Simulation summary

| Crystal | Symmetry | Case | Method | Remark | Result |
|---|---|---|---|---|---|
| non-crystalline Al2O3 with 7.2 surface OH groups per square nanometer | - | reaction C6H5S* + H* → PhSH at a full inhibitor layer of benzenethiol (bound by PhSH + OH* → C6H5S* + H2O; 2.7 per nm²), surface cell area 1.11 nm² | transition-state theory on r2SCAN+rVV10 | this method missed its lab check on layers' densities and losses; one patch of a glass that a learned potential made; other bonds change too; the loss may only thin the layer; the reference surface relaxed to a lower form; the slab has a lower form | log₁₀ of the net reaction rate per surface site (s⁻¹) at 150 °C, side reactions ignored 9.0; log₁₀ of the net reaction rate per surface site (s⁻¹) at 250 °C, side reactions ignored 10.6; log₁₀ of the net reaction rate per surface site (s⁻¹) at 350 °C, side reactions ignored 11.4; log₁₀ of the net reaction rate per surface site (s⁻¹) at 450 °C, side reactions ignored 11.8 |
| gaseous RuCl3(OH) | - | name: trichloro(hydroxo)ruthenium | B2GP-PLYP-D3(BJ)//ωB97X-D3(BJ) | - | singlet–triplet splitting ΔE_ST (triplet minus singlet, no ZPE) 0.36 eV; quintet-state electronic energy relative to the singlet state 0.38 eV |
| conversion of In(OH)2(OIn(OH)2(H2O))(H2O) into InCl(OH)2(H2O) and In(OH)3(H2O) by reaction with HCl in water | - | un-ionized molecules at 1 M in pure water, without explicit solvation | LC-ωPBE-D3(BJ)/SMD//B3LYP-D4 | checked against only a few measurements | ΔG of reaction (25 °C) -55.4 kJ mol⁻¹ |
| amorphous InWZnO with metal composition In:W:Zn = 3:1:2 in atomic ratio | - | - | HSE06 | a learned potential made the glass; not checked against measurements | mean conduction-band effective mass 0.365 mₑ |
| wolfram | Pm-3n | Co impurity | RPBE on r2SCAN geometries | the same calculation in r2SCAN missed its lab check | activation energy for interstitial diffusion at equilibrium, referenced to the most stable site 4.53 eV |
| subsurface B migration toward the Si-terminated (112) surface of tetragonal-phase MoSi2 | - | 1.2 B atoms/nm², from the lowest-energy site at a depth of 2.15–4.3 Å to the lowest-energy site within 2.15 Å below the surface | RPBE on rescaled rev-vdW-DF2 geometries | not checked against measurements; a lower route may have been missed | overall activation energy (no ZPE) 1.25 eV |
| H-covered 4H-SiC(0001) with bilayer steps, apart from the reacting sites | - | reaction H(g) + CH3* → CH2* + H2(g) (abstraction by a radical) at a surface C atom at a step's edge, neighbouring C atom carrying H, lateral cell area 2.62 nm² | transition-state theory on ωB97M-V//r2SCAN+rVV10 | r2SCAN+rVV10 missed its lab check on barriers | log10 of the reaction rate per free site in s⁻¹ from the gas at 1 Torr and 1100 °C 3.9; log10 of the reaction rate per free site in s⁻¹ from the gas at 1 Torr and 1350 °C 4.2; log10 of the reaction rate per free site in s⁻¹ from the gas at 1 Torr and 1600 °C 4.4 |
| hydroxylated (101) surface of α-cristobalite SiO2, 4.9 OH nm⁻², all single silanols | - | reaction Ge-O-H* + Hf(NMe2)4 → Ge-O-Hf(NMe2)3* + HNMe2 (next cycle's ligand exchange; following O-H* + GeCl4 → O-GeCl3* + HCl and then O-GeCl3* + H2O → O-GeCl2(OH)* + HCl and then O-GeCl2(OH)* + H2O → O-GeCl(OH)2* + HCl and then O-GeCl(OH)2* + H2O → O-Ge(OH)3* + HCl; the grafted Ge is bonded to one O of the surface), 1.63 nm² supercell | transition-state theory on HSE06-D3(BJ)//r2SCAN+rVV10 | r2SCAN+rVV10 missed its lab check on barriers; a barrierless path may exist; a lower path may exist | log10 of the rate constant in s⁻¹ from the adsorbed state at 100 °C 10.5; log10 of the rate constant in s⁻¹ from the adsorbed state at 200 °C 11.1; log10 of the rate constant in s⁻¹ from the adsorbed state at 300 °C 11.5; log10 of the rate constant in s⁻¹ from the adsorbed state at 400 °C 11.8 |